First-principles data

When a Cr-for-Ga substitution (Cr$_{Ga}$) in gallium arsenide (charge -1, spin 2, about Cs symmetry, nucleus: Cr with 4 As at 2.48 to 2.51 Å, part of the defect and with the most spin) is calculated with r2SCAN on HSE06 geometries, the atomic spin population (Voronoi partitioning) is 3.851 electrons.
We ran hybrid DFT (HSE06) on a P vacancy neighboring interstitial H (V$_{P}$–H$_{i}$) in gallium phosphide (charge +1, spin 1/2, about Cs symmetry, nucleus: P with 4 Ga at 2.35 to 2.38 Å, 2.37 Å from the atom with the most spin, mean of 2 alike) (remark: this charge is never the stable one) and found that its atomic spin population (Voronoi partitioning) is 0.029 electrons, its site-projected net spin of s character (PAW sphere) is 0.002 electrons, its net p-electron spin within the atom's projector augmented-wave sphere is 0.009 electrons and its d-orbital spin population in the atom's PAW sphere is 0.002 electrons.
When a Zr-for-Al substitution neighboring interstitial H (Zr$_{Al}$–H$_{i}$) in aluminum nitride (charge +1, spin 1/2, about Cs symmetry, nucleus: Al with 4 N at 1.88 to 1.90 Å, 3.63 Å from the atom with the most spin) is calculated with r2SCAN on HSE06 geometries (remark: this charge is never the stable one), the atomic spin population (Voronoi partitioning) is 0.005 electrons.
We ran PBEsol on HSE06 geometries on a substitutional Cu impurity (Cu$_{Ge}$) in germanium (at the measured lattice, charge -1, spin 1, about C3v symmetry, nucleus: Ge with 1 Cu at 2.31 Å and 3 Ge at 2.45 Å, 2.31 Å from the atom with the most spin) (remark: the ground state is unsure; probably depends on the cell's size; sensitive to the k-mesh) and found that its atomic spin population (Voronoi partitioning) is 0.013 electrons.
We ran hybrid DFT (HSE06) on Y on Sn's site in rutile SnO2 (P42/mnm) (charge +1, spin 1, about C2v symmetry, nucleus: Y with 6 O at 2.12 to 2.40 Å, part of the defect, 2.4 Å from the atom with the most spin) and found that its atomic spin population (Voronoi partitioning) is -0.011 electrons, its site-projected net spin of s character (PAW sphere) is -0.002 electrons, its net p-electron spin within the atom's projector augmented-wave sphere is -0.009 electrons and its d-orbital spin population in the atom's PAW sphere is -0.013 electrons.
We ran r2SCAN on HSE06 geometries on a Sc-for-Ga substitution neighboring a Zn-for-Ga substitution (Sc$_{Ga}$–Zn$_{Ga}$) in gallium nitride (charge 0, spin 1/2, about Cs symmetry, nucleus: Ga with 4 N at 1.94 to 1.95 Å, 4.43 Å from the atom with the most spin, mean of 2 alike) and found that its atomic spin population (Voronoi partitioning) is 0.000 electrons.
When a vanadium-for-Si substitution in beta-silicon nitride (charge -1, spin 1, about Cs symmetry, nucleus: Si with 4 N at 1.68 to 1.75 Å, 2.95 Å from the atom with the most spin) is calculated with hybrid DFT (HSE06), the atomic spin population (Voronoi partitioning) is 0.004 electrons, the site-projected net spin of s character (PAW sphere) is 0.003 electrons, the net p-electron spin within the atom's projector augmented-wave sphere is 0.002 electrons and the d-orbital spin population in the atom's PAW sphere is 0.001 electrons.
When Si on C's site next to interstitial O in 4H-SiC (P63mc) (4H polytype, charge -1, spin 1/2, on the hexagonal site of C, about Cs symmetry, nucleus: C with 4 Si at 1.86 to 1.89 Å, 3.28 Å from the atom with the most spin) is calculated with r2SCAN on HSE06 geometries (remark: this charge is never the stable one), the atomic spin population (Voronoi partitioning) is 0.048 electrons.
We ran DD-PBE0 on HSE06 geometries on a Rh-for-Ti substitution (Rh$_{Ti}$) in tetragonal strontium titanate (I4/mcm, #140) (charge +1, spin 1, about C1 symmetry, nucleus: Ti with 6 O at 1.85 to 2.14 Å, 3.99 Å from the atom with the most spin, mean of 2 alike) (remark: some of the distortion may be the host's own) and found that its atomic spin population (Voronoi partitioning) is -0.006 electrons.
We ran hybrid DFT (HSE06) on a Hf-for-Y substitution (Hf$_{Y}$) in bixbyite yttrium oxide (charge 0, spin 1/2, on the Y site with 6 O at a mean 2.28 Å, about C1 symmetry, nucleus: Hf with 6 O at 2.06 to 2.14 Å, part of the defect, 3.5 Å from the atom with the most spin) and found that its atomic spin population (Voronoi partitioning) is 0.005 electrons and its d-orbital spin population in the atom's PAW sphere is 0.004 electrons.
When an Al-for-Hf substitution neighboring a Sc-for-Hf substitution (Al$_{Hf}$–Sc$_{Hf}$) in m-hafnium oxide (charge -1, spin 1/2, about C1 symmetry, nucleus: Hf with 7 O at 2.07 to 2.22 Å, 3.14 Å from the atom with the most spin) is calculated with hybrid DFT (HSE06) (remark: this charge is never the stable one), the atomic spin population (Voronoi partitioning) is -0.004 electrons and the d-orbital spin population in the atom's PAW sphere is -0.004 electrons.
When a substitutional Co impurity (Co$_{C}$) in cubic diamond (carbon) (charge -2, spin 3/2, about Td symmetry, nucleus: C with 4 C at 1.49 to 1.56 Å, 2.56 Å from the atom with the most spin, mean of 12 alike) is calculated with r2SCAN on HSE06 geometries, the atomic spin population (Voronoi partitioning) is 0.012 electrons.
We ran DD-PBE0 on HSE06 geometries on interstitial H next to interstitial H in ZrSiO4 (I41/amd) (charge +1, spin 1/2, about C1 symmetry, nucleus: Si with 4 O at 1.60 to 1.69 Å, 3.87 Å from the atom with the most spin) (remark: this charge is never the stable one) and found that its atomic spin population (Voronoi partitioning) is 0.001 electrons.
When an Ag-for-Ti substitution (Ag$_{Ti}$) in rutile titanium dioxide (P4$_2$/mnm, #136) (charge -2, spin 1/2, about C2h symmetry, nucleus: Ti with 6 O at 1.87 to 2.05 Å, 3.49 Å from the atom with the most spin, mean of 2 alike) is calculated with r2SCAN on HSE06 geometries, the atomic spin population (Voronoi partitioning) is 0.014 electrons.
We ran r2SCAN on HSE06 geometries on an Al-for-Si substitution neighboring a F-for-O substitution (Al$_{Si}$–F$_{O}$) in tetragonal hafnium silicate (I4$_1$/amd, #141) (charge -1, spin 1/2, about Cs symmetry, nucleus: O with 1 Si at 1.60 Å and 2 Hf at 2.18 to 2.19 Å, 2.18 Å from the atom with the most spin, mean of 2 alike) (remark: this charge is never the stable one) and found that its atomic spin population (Voronoi partitioning) is 0.038 electrons.
We ran DD-PBE0 on HSE06 geometries on a Sn-for-Si substitution neighboring interstitial Li (Sn$_{Si}$–Li$_{i}$) in α-quartz silica (charge 0, spin 1/2, about C1 symmetry, nucleus: Si with 4 O at 1.59 to 1.62 Å, 3.22 Å from the atom with the most spin) and found that its atomic spin population (Voronoi partitioning) is 0.003 electrons.
We ran r2SCAN on HSE06 geometries on Fe on Ga's site next to interstitial H in beta-Ga2O3 (C2/m) (charge 0, spin 2, on the Ga site with 6 O at a mean 2.00 Å, about C1 symmetry, nucleus: Fe with 6 O at 1.99 to 2.30 Å, part of the defect and with the most spin) and found that its atomic spin population (Voronoi partitioning) is 3.661 electrons.
We ran PBEsol on HSE06 geometries on a Cl-for-O substitution neighboring a Sc-for-Zr substitution (Cl$_{O}$–Sc$_{Zr}$) in m-zirconia (charge -1, spin 1/2, on the O site with 3 Zr at a mean 2.09 Å, about C1 symmetry, nucleus: Zr with 7 O at 2.05 to 2.30 Å, 5.6 Å from the atom with the most spin) and found that its atomic spin population (Voronoi partitioning) is 0.009 electrons.
We ran hybrid DFT (HSE06) on a Ga-for-Si substitution neighboring a Ga-for-Si substitution (Ga$_{Si}$–Ga$_{Si}$) in zinc-blende Si$_{0.5}$Ge$_{0.5}$ (F$\bar{4}$3m, #216) (an ordered alloy, charge -1, spin 1/2, about C2v symmetry, nucleus: Si with 4 Ge at 2.39 to 2.41 Å, 6.1 Å from the atom with the most spin, mean of 4 alike) (remark: the cell is far too small for this state) and found that its atomic spin population (Voronoi partitioning) is 0.009 electrons and its net p-electron spin within the atom's projector augmented-wave sphere is 0.005 electrons.
When a Ga-for-Hf substitution neighboring a Si-for-Hf substitution (Ga$_{Hf}$–Si$_{Hf}$) in ordered Hf$_{0.5}$Zr$_{0.5}$O$_2$ (Pc, #7) (polar orthorhombic phase, Hf and Zr in alternate (001) planes, charge 0, spin 1/2, about C1 symmetry, nucleus: Zr with 7 O at 2.04 to 2.33 Å, 3.45 Å from the atom with the most spin) is calculated with DD-PBE0 on HSE06 geometries (remark: a lower, rearranged state exists), the atomic spin population (Voronoi partitioning) is -0.002 electrons.
When N on P's site next to a vacancy of P in zinc-blende InP (F-43m) (charge 0, spin 1/2, about C1 symmetry, nucleus: P with 4 In at 2.54 to 2.58 Å, 6.64 Å from the atom with the most spin) is calculated with r2SCAN on HSE06 geometries (remark: this charge is never the stable one), the atomic spin population (Voronoi partitioning) is 0.028 electrons.